Simulation summary

crystal & space group & method & Ba 5p orbital occupancy per atom & E_F-referenced center of mass of the occupied Ba 5p partial DOS [eV] & Al 3p orbital occupancy per atom & E_F-referenced center of mass of the occupied Al 3p partial DOS [eV] \\
\hline
BaMg4Al & Pmma & DFT-r2SCAN & 6.0 & -14.00 & 3.9 & -2.09 \\